Computed values

1. neutral aqueous hydrolysis of Sn(OH)₂F–OSn(OH)₃ (a cluster mimicking SnO₂) at the Sn–O bond, 3 extra explicit H2O, pure water, hydrolysis reaction: LC-ωPBE-D3(BJ)/SMD//B3LYP-D4 (remark: this method missed its lab check; the change with temperature is unreliable; the metal has fewer neighbors than in many solids, so may react far more easily than its film; the metal may hold too few waters; ωB97M-V's barriers on metals are below measured ones; forms with a further bridge, which can be much lower, were left out) log10 of the pseudo-first-order Eyring rate constant per bond in s⁻¹ at 80 °C in pure water 6.3, log10 of the pseudo-first-order Eyring rate constant per bond in s⁻¹ at 160 °C in pure water 7.5